Calculated properties

Q: What does r2SCAN molecular dynamics give for the recoil ejection of In from the surface of reconstructed OH-terminated a-InGaZnO4 surface (kick along the outward normal to the In atom, which has 6 In-O bonds to the surface and lies 2.19 Å below the highest atom, 1.16 nm² cell at 0 K, one trajectory after a recoil of 10.3 eV, the departing fragment being the kicked atoms with any ligands that hung on them, less any that have broken away) (remark: may be off, as the trajectory didn't conserve energy well; a learned potential made the glass)?
A: The departing fragment's kinetic energy normal to the surface at 13.3 fs is 9.01 eV, the departing fragment's kinetic energy normal to the surface at 26.8 fs is 7.05 eV, the departing fragment's kinetic energy normal to the surface at 41.8 fs is 5.28 eV, the departing fragment's kinetic energy normal to the surface at 59.8 fs is 3.50 eV, the departing fragment's kinetic energy normal to the surface at 83.8 fs is 2.03 eV and the departing fragment's kinetic energy normal to the surface at 116.8 fs is 0.81 eV.

Q: What does r2SCAN molecular dynamics give for the recoil ejection of SiF2 from the surface of α-cristobalite SiO2(101) with 4.9 F per nm², then modified (O replaced by 2 F: 0.6 per nm²) (17.87 eV recoil of SiF2 as a whole along the outward surface normal, 2 Si-O bonds to the surface, Si 1.00 Å below the highest atom, 1.63 nm² cell, 0 K, single trajectory, departing fragment = kicked atoms plus any ligands still attached, minus any atoms that broke away)?
A: The departing fragment's kinetic energy normal to the surface at 7.52 fs is 14.96 eV, the departing fragment's kinetic energy normal to the surface at 15.42 fs is 10.38 eV, the departing fragment's kinetic energy normal to the surface at 26.15 fs is 5.42 eV, the departing fragment's kinetic energy normal to the surface at 43.38 fs is 1.27 eV and the departing fragment's kinetic energy normal to the surface at 78.43 fs is 0.51 eV.

Task: estimate the r2SCAN molecular dynamics result for the recoil ejection of SiO2(OH)2 from the surface of Si0.5Ge0.5(100)-(2×1), with one H on each dimer atom, then modified (added O: 13.1 per nm²) (kick along the outward normal to the group SiO2(OH)2 as a whole with ligands that it shared with its neighbours, which has 1 O-Ge and 1 O-Si bonds to the surface and whose Si lies 1.80 Å below the highest atom, 1.22 nm² cell at 0 K, one trajectory after a recoil of 12.43 eV, the departing fragment being the kicked atoms with any ligands that hung on them, less any that have broken away) (remark: may be off, as the trajectory didn't conserve energy well).
Answer: departing fragment's kinetic energy normal to the surface at 11.8 fs 9.52 eV, departing fragment's kinetic energy normal to the surface at 23.8 fs 5.94 eV, departing fragment's kinetic energy normal to the surface at 40.3 fs 2.55 eV, departing fragment's kinetic energy normal to the surface at 65.54 fs 0.99 eV, departing fragment's kinetic energy normal to the surface at 112.96 fs 0.45 eV and departing fragment's kinetic energy normal to the surface at 164.82 fs 0.30 eV

Task: estimate the r2SCAN molecular dynamics result for the recoil ejection of CuN from the surface of initially clean Cu(111) with 6.1 N atoms added per nm² (kick along the outward normal to the group CuN as a whole with ligands that it shared with its neighbours, which has 5 Cu-Cu, 1 Cu-N and 3 N-Cu bonds to the surface and whose Cu is outermost, 0.66 nm² cell at 0 K, one trajectory after a recoil of 8.445 eV, the departing fragment being the kicked atoms with any ligands that hung on them, less any that have broken away).
Answer: departing fragment's kinetic energy normal to the surface at 12.96 fs 7.13 eV, departing fragment's kinetic energy normal to the surface at 25.81 fs 4.82 eV, departing fragment's kinetic energy normal to the surface at 40.36 fs 2.75 eV, departing fragment's kinetic energy normal to the surface at 65.44 fs 1.23 eV, departing fragment's kinetic energy normal to the surface at 96.31 fs 0.81 eV and departing fragment's kinetic energy normal to the surface at 135.61 fs 0.59 eV